Calculated properties

| crystal | space group | case | theory | remark | result |
|---|---|---|---|---|---|
| amorphous InGaO_x (In/Ga = 3/1) | - | O atom (neighbours In at 2.05 Å (which has 4 O), In at 2.14 Å (6 O), In at 2.22 Å (6 O), In at 2.51 Å (6 O)), quenched, defect-free, sample ID 7, 1 eV broadening applied, energy calibrant: measured ZnO peak | r2SCAN with half a core hole | not checked against measurements; a learned potential made the glass | O K-edge σ<sub>abs</sub> at peak 1 of 3 1.02 Mb; O K-edge XANES peak height (absolute cross section, 2nd of 3 peaks) 1.10 Mb; O K-edge XANES intensity at the top of peak 3 of 3 (as a cross section) 0.61 Mb |
| HfSiO4 | I41/amd | La on Hf's site next to a vacancy of O, charge +2, spin 1/2, about C1 symmetry, nucleus: Hf with 8 O at 2.04 to 2.29 Å, 2.1 Å from the atom with the most spin | DD-PBE0 on HSE06 geometries | the defect's images may have set the spin's place; the isotropic part lacks core polarization | ¹⁷⁷Hf isotropic hyperfine parameter a<sub>iso</sub> -18.5 MHz; ¹⁷⁷Hf anisotropic hyperfine parameter b (A∥ = a + 2b) -0.62 MHz |
| ordered Mg<sub>0.5</sub>Zn<sub>0.5</sub>O | No. 26 | gallium on the zinc site, ordered phase of the alloy | hybrid DFT (HSE06) | - | nearest-neighbour distance d<sub>NN</sub> of Ga (neighbour: O), charge +1 1.86 Å; displacement of Ga from the lattice site in charge state +1 0.01 Å |
| subsurface interstitial O under the Si/Ti-terminated TiSi(210) surface | - | axes b < c < a, 1.0 O atoms/nm², most stable site 2.15 to 4.3 Å deep | r2SCAN+rVV10 on rescaled rev-vdW-DF2 geometries | the same calculation in rev-vdW-DF2 missed its lab check on pure metals | absorption energy (O referenced to gas-phase H<sub>2</sub>O − H<sub>2</sub>, negative = exothermic) 0.71 eV; energy referenced to oxygen adsorbed on the surface 2.39 eV |
| Fe on B's site in free-standing monolayer h-BN | - | - | r2SCAN+rVV10 | such values missed their lab check | (+/0) thermodynamic transition level above the valence band edge -0.22 eV; defect level ε(+1/0) with respect to the vacuum level -6.26 eV; (0/-) thermodynamic transition level above the valence band edge 3.33 eV; defect level ε(0/-1) with respect to the vacuum level -2.71 eV |
| F on O's site in amorphous In-Ga-Zn oxide (In:Ga:Zn = 2:3:1) | - | mean over sites | HSE06 (relaxed in HSE06) | a learned potential made the glass; not checked against measurements; some of the neutral vacancies are shallow in r2SCAN, and may ionise in a larger cell | Fermi level, counted upwards from the conduction band minimum, at which the ion takes two electrons and parts into a neutral O vacancy and a distant ion (charge +1) 0.40 eV |
| monoclinic HfO2 | P21/c | S on O's site next to Ti on Hf's site, charge -2, spin 1, on the O site with 3 Hf at a mean 2.08 Å, about C1 symmetry, nucleus: O with 2 Hf at 1.99 to 2.03 Å and 1 Ti at 2.19 Å, 2.19 Å from the atom with the most spin | r2SCAN on HSE06 geometries | in a test radical the isotropic part was over 25% off the all-electron value | ¹⁷O isotropic hyperfine coupling constant -0.04 MHz; uniaxial hyperfine constant b of the oxygen-17 nucleus (A∥ = a + 2b) -0.53 MHz |
| ZrO<sub>2</sub> (polar orthorhombic Pca2₁) doped with In on 6.25% of the cation sublattice and charge-balanced by vacancies on 1.56% of O sites | - | coherent with the (111) plane of the polar phase at -2% biaxial strain, in its own most stable orientation, one SQS supercell (Zr<sub>30</sub>In<sub>2</sub>O<sub>63</sub>) | DFT (LDA) | not checked against measurements | shortest pseudocubic lattice parameter 4.998 Å; intermediate axis length of the pseudocubic unit cell 5.013 Å; maximum pseudocubic lattice parameter 5.175 Å |